Task: estimate the HSE06 result for tetragonal CdCu4 [#87].
Answer: mean atomic volume 13.7 Å3/atom

Task: estimate the DD-r2SCANH result for orthorhombic SnSi3O8 [#47] (fixed GeSi3O8 cell).
Answer: calculated lowest direct bandgap 8.296 eV

Task: estimate the PET-MAD-S 1.6+D3(BJ) (machine-learned potential) result for rhombohedral NaBiSeTe [#160].
Answer: E_form -0.77 eV/atom

Q: What does PET-OMAD-S (machine-learned potential) give for hexagonal LiBeAs [#186]?
A: The lowest zone-centre optic mode frequency (negative when imaginary) is 137.3 cm^-1.

Q: What does PBEsol give for orthorhombic CdMg3O4 [#65]?
A: The Hill shear modulus is 92.07 GPa, the Hill Young's modulus E_H is 230.4 GPa, the polycrystalline Poisson's ratio ν (Hill average) is 0.251, the polycrystalline longitudinal sound velocity is 7.454 km/s and the aggregate shear-wave velocity V_S is 4.296 km/s.

Q: What does PET-OMAD-S (machine-learned potential) give for cubic PdPt3Al8 [#221]?
A: The mean atomic volume is 17.1 Å3/atom.

Q: What does HSE06+D3(BJ) give for 4H-tin disulfide ((0001)-plane biaxial strain: +4.5%)?
A: The calculated lowest direct bandgap is 1.756 eV.
In experiments on unstrained SnS2 (CdI2 type (C6), P-3m1), the smallest direct gap is 2.88 eV (direct transition, optical absorption).

Q: What does r2SCAN+SOC give for orthorhombic ZnPt2In [#25] ((010)-plane biaxial strain: +0.5%)?
A: The mean atomic volume is 16.1 Å3/atom.

Task: estimate the r2SCAN result for LiTiRhPb [F-43m].
Answer: unit-cell edge length a 6.356 Å, ρ 9.438 g/cm3, nearest-neighbor distance averaged over all atoms 2.752 Å, shortest Li–neighbor distance in the first coordination shell 2.752 Å and d_max from Li to its first coordination shell 2.752 Å

Task: estimate the r2SCAN result for tetragonal Ba2Ca2InGa3Al4 [#107].
Answer: near-Fermi-level density of states (DOS, window half-width ≈ 0.4 eV) 0.309 states/eV per atom, Hill shear modulus 23.39 GPa, Hill Young's modulus E_H 57.11 GPa, elastic modulus C11 82.56 GPa, elastic modulus C12 9.13 GPa and elastic modulus C13 24.03 GPa

Task: estimate the MACE-MPA-0 (machine-learned potential) result for LuAuSi [P63/mmc].
Answer: K_0 99 GPa

Q: What does PBEsol+D3(BJ) give for tetragonal CaGaP [#129]?
A: The E_form is -0.73 eV/atom.